Simulation summary

[DD-r2SCANH with spin-orbit coupling] InAsO4 (Cmcm): calculated energy band gap = 5.11 eV
[r2SCAN+rVV10] Al2SnSe4 (C2/c, monoclinic): calculated minimum direct band gap = 2.36 eV
[r2SCAN+rVV10] Mg3As2 (Ia-3): bulk modulus B_0 = 56 GPa
[DFT-r2SCAN] KHf3N4 (R-3m, rhombohedral): density = 9.87 g/cm3, ΔE vs. competing phases = 27 meV/atom, E_coh per atom = 6.55 eV per atom, density of states at the Fermi level = 0.15 per eV per atom
[DFT-HSE06] Tl2CaCdF6 (P4/mmm, tetragonal): calculated minimum direct band gap = 4.42 eV
[DFT-r2SCAN] Ba3Si6O12N2 (Cm): bulk modulus B_0 = 90 GPa
[DFT-r2SCAN] AgZnInO3 (R3m, rhombohedral): net magnetization = 0.00 μ_B/atom
[r2SCAN+rVV10] CsK2Mg3F9 (Cmcm, orthorhombic): elastic shear modulus = 38 GPa, Young's modulus E = 95 GPa
[DFT-r2SCAN] BaBeH4 (Pnma, orthorhombic): density = 3.32 g/cm3, ΔE vs. competing phases = -116 meV/atom, E_coh per atom = 3.06 eV per atom
[r2SCAN+rVV10] ordered In0.5Ga0.25Al0.25As (R3m, rhombohedral), (11-26) facet (remark: may be polar): surface energy γ = 0.96 J m⁻²
[r2SCAN+rVV10] RbY2InSe4 (R-3m, rhombohedral): elastic shear modulus = 25 GPa, Young's modulus E = 64 GPa
[DFT-r2SCAN] Tm3CuGeS7 (P63), (10-12) surface: surface energy γ = 0.76 J m⁻²
[DFT-HSE06] Cu2ZnTiS4 (I-4, tetragonal): formation energy per atom = -0.89 eV per atom
[DFT-r2SCAN] Hf2Os3Ga2 (I4/mmm, tetragonal): net magnetization = 0.00 μ_B/atom
[DFT-r2SCAN] Na2Si3O7 (P-421m): net magnetization = 0.00 μ_B/atom
[DFT-HSE06] W9TeO30 (P21/m, monoclinic): calculated energy band gap = 2.22 eV
[DFT-HSE06] CuAuAl2O4 (P-6m2): calculated minimum direct band gap = 2.83 eV, calculated band gap including spin-orbit coupling = 2.12 eV
[DD-r2SCANH with spin-orbit coupling] Ba4W3TeO16 (P-4, tetragonal): calculated energy band gap = 6.85 eV
[DFT-r2SCAN] Fe2TiAl (Fm-3m), (331) surface: surface energy γ = 2.25 J m⁻²
[RPBE] Sr4Ru7P8 (P42/mmc, tetragonal), (001) facet, slab: large: adsorption energy of atomic hydrogen at the GGA-RPBE level = 0.23 eV, RPBE E_ad(CH3) = 0.94 eV, RPBE-calculated ΔE_ads(H) − ΔE_ads(CH3) = -0.70 eV
[r2SCAN+rVV10] Ag2HgGeTe4 (P-42m, tetragonal) (remark: with most of the surface rearranged): Wulff-shape surface energy Σγ_hkl A_hkl/ΣA_hkl = 0.25 J m⁻², proportion of the equilibrium particle surface occupied by the dominant facet type = 51 %, flatness of the Wulff polyhedron = 1.38, elongation of the equilibrium morphology = 1, formation energy at a particle size of 5 nm = 0.016 eV per atom
[DFT-r2SCAN] HfAl2 (I41/amd), (118) surface: work function φ = 4.26 eV
[DFT-r2SCAN] TaVO5 (Pnma): bulk modulus B_0 = 124 GPa
[r2SCAN+rVV10] CuHgBeAlTe4 (Pc, monoclinic), (110) facet: surface energy γ = 0.35 J m⁻²